Simulation summary

r2SCAN+rVV10 gives BiInTe [P-3m1] a bulk modulus B of 24 GPa. DFT-r2SCAN predicts that La2SnO [Cmcm] has a bulk modulus B of 66 GPa. DFT-r2SCAN predicts that Hf2TcAl [P4/mmm] has a bulk modulus B of 154 GPa. DFT-r2SCAN predicts that Ba4TiSn3O12 [P4/mmm] has a bulk modulus B of 164 GPa. r2SCAN+rVV10 predicts that CdAlBiTe [Pca2_1] has a bulk modulus B of 43 GPa. DFT-r2SCAN predicts that ScPt2In2 [P-3m1] has a bulk modulus B of 127 GPa. DFT-r2SCAN gives LiCa3Sb [Cmcm] a bulk modulus B of 28 GPa. r2SCAN+rVV10 predicts that Li4CdIn3 [Im-3m] has a bulk modulus B of 38 GPa. r2SCAN+rVV10 gives Ta6W5Ru [Immm] a bulk modulus B of 269 GPa. DFT-r2SCAN gives CaNb2N3 [P6_3/mcm] a bulk modulus B of 249 GPa. DFT-r2SCAN predicts that Fe5Ni [Cmmm] has a bulk modulus B of 185 GPa. DFT-r2SCAN gives Sc6Ni2Al [Immm] a bulk modulus B of 80 GPa. DFT-r2SCAN predicts that Sr5W2N7 [P-1] has a bulk modulus B of 74 GPa. DFT-r2SCAN gives TlZnAsO4 [P2_1] a bulk modulus B of 42 GPa. DFT-r2SCAN predicts that Sc4Ni2InSi4 [C2/m] has a bulk modulus B of 117 GPa. r2SCAN+U gives VMo2O6 [Pmn21] a bulk modulus B of 242 GPa. r2SCAN+U predicts that quadruple perovskite SrCu3Ti4O12 has a bulk modulus B of 224 GPa. DFT-r2SCAN gives TaMn2B4 [Immm] a bulk modulus B of 262 GPa. DFT-r2SCAN gives Mo3Co2N [P4132] a bulk modulus B of 279 GPa. r2SCAN+rVV10 gives ordered BeTe0.6Se0.4 [I-4m2] a bulk modulus B of 68 GPa. DFT-r2SCAN gives GdTe3 [Cmcm] a bulk modulus B of 35 GPa. r2SCAN+rVV10 predicts that Ir7Pt [R-3m] has a bulk modulus B of 376 GPa. r2SCAN+U gives Bi2ZnFe2O8(OH)2 [P2_1/c] a bulk modulus B of 70 GPa. DFT-r2SCAN predicts that HfCoGe [P-62m] has a bulk modulus B of 164 GPa.